* tetragonal CaBe8Cd7Ge16P32 (100) surface in I-4: r²SCAN surface energy 1.4 J/m²
* tetragonal Ba5Bi2O2 (101) surface in P4/mmm: r²SCAN surface energy 0.5 J/m²
* hexagonal KAuTe (11-24) surface in P63/mmc: r²SCAN surface energy 0.2 J/m²
* Cu2HfIn in Fm-3m, (110) surface: r²SCAN surface energy 1.6 J/m²
* CaSnSe2 in I41/amd, (100) surface: r²SCAN+rVV10 surface energy 0.4 J/m²
* tetragonal TlAg16Ga7B8Se32 (100) surface in I-4: r²SCAN surface energy 0.9 J/m²
* Fe3Co2 in R-3m, (01-15) surface: r²SCAN surface energy 2.6 J/m²
* cubic pyrochlore Sc2Ge2O7 (331) surface: r²SCAN (remark: may be polar) surface energy 1.6 J/m²
* triclinic Mg2Ag6Ga3 (001) surface in P-1: r²SCAN surface energy 0.9 J/m²
* orthorhombic YF3 (311) surface: r²SCAN surface energy 0.9 J/m²
* NiZnSb in F-43m, (110) surface, no spin: r²SCAN surface energy 1.1 J/m²
* Zr2Co3Ga in P63/mmc, (10-13) surface: r²SCAN surface energy 2.0 J/m²
* trigonal MnAs2O6 (21-31) surface in P-31m: r²SCAN surface energy 1.1 J/m²
* Cu3SiO4 in I-42m, (110) surface: r²SCAN+U surface energy 0.7 J/m²
* MnGaF5 in C2/c, (010) surface: r²SCAN surface energy 0.5 J/m²
* triclinic Ge15RuTe8Se8 (1-11) surface in P1: r²SCAN surface energy 0.2 J/m²
* AuAl16Ti7O40 in Fmm2, (010) surface: r²SCAN (remark: perhaps lowered by a distortion) surface energy 2.4 J/m²
* Mn3Ir in P63/mmc, (0001) surface: r²SCAN surface energy 1.8 J/m²
* cubic Ni27GaSi26 (111) surface in Pm-3m, without spin polarization: r²SCAN surface energy 0.7 J/m²
* tetragonal LiAl12 (112) surface in I4/mmm: r²SCAN surface energy 0.8 J/m²
* orthorhombic Ti3IrO (130) surface in Cmcm: r²SCAN surface energy 1.9 J/m²
* monoclinic Ba24FeSn7O40 (10-1) surface in C2: r²SCAN surface energy 0.8 J/m²
* tetragonal Zr8N5 (201) surface in P-4m2: r²SCAN surface energy 2.0 J/m²
* rhombohedral HfNbC2 (02-21) surface in R3m: r²SCAN surface energy 2.5 J/m²
* cubic HfB12 (210) surface in Fm-3m: r²SCAN+rVV10 surface energy 3.1 J/m²
* orthorhombic La2TlN (001) surface in Cmcm: r²SCAN surface energy 0.7 J/m²
* hexagonal Sr3Ga5 (10-10) surface in P63/mmc: r²SCAN surface energy 0.8 J/m²
* Bi4Te5Se in Cm, (100) surface: r²SCAN+rVV10 surface energy 0.2 J/m²
* triclinic KSb2Se4 (110) surface in P-1: r²SCAN+rVV10 surface energy 0.3 J/m²
* rhombohedral Zr2Be17 (10-10) surface in R-3m: r²SCAN+rVV10 surface energy 3.0 J/m²
* orthorhombic ZnP2 (010) surface in Imm2: r²SCAN surface energy 0.6 J/m²
* Y4N3S in R-3m, (01-18) surface: r²SCAN surface energy 1.0 J/m²